Computed values

Within DFT (PBE), a neutral missing O atom (site 2 of 3) in rhombohedral lead rhenium oxide PbRe2O6 (R-3m, No. 166) (27 atoms/cell) is found to have an electronic DOS in a window of about ±0.4 eV centered on the Fermi energy of 0.460 states/eV per atom. hexagonal yttrium ruthenium boride YRu3B2 (P6/mmm, No. 191) was studied in DFT (r2SCAN), where its electronic DOS in a window of about ±0.4 eV centered on the Fermi energy equals 0.646 states/eV per atom. Within DFT (PBE), a (010)-oriented orthorhombic platinum monosilicide surface (Pnma, No. 62) (9.0 Å slab) is found to have an electronic DOS in a window of about ±0.4 eV centered on the Fermi energy of 0.363 states/eV per atom. W substituting for Ta (site 1 of 2) in Ta3Nb2C5 (C2/m) (16.7% W) was studied in DFT (PBEsol), where its electronic DOS in a window of about ±0.4 eV centered on the Fermi energy equals 0.344 states/eV per atom. rhombohedral TiVCN (R3m, No. 160) was studied in WC, where its electronic DOS in a window of about ±0.4 eV centered on the Fermi energy equals 0.427 states/eV per atom. Within DFT (PBE), monoclinic W2Nb2S5TeSe2 (Pm, No. 6) (remark: doubtful: the average over energy may be far from the value at the Fermi level itself, and can even change the other way) is found to have an electronic DOS in a window of about ±0.4 eV centered on the Fermi energy of 0.339 states/eV per atom. Sn substituting for As in LiFeAs (P4/nmm) (1 in 8) was studied in DFT (PBEsol) (remark: doubtful), where its electronic DOS in a window of about ±0.4 eV centered on the Fermi energy equals 0.612 states/eV per atom, its spin polarisation in the vicinity of the Fermi level equals -12.88 %, its net spin magnetisation per cell equals 3.618 μB and its maximum site-projected spin moment equals 1.640 μB. Within DFT-LDA, trigonal PtSTe (P3m1, No. 156) is found to have an electronic DOS in a window of about ±0.4 eV centered on the Fermi energy of 0.280 states/eV per atom.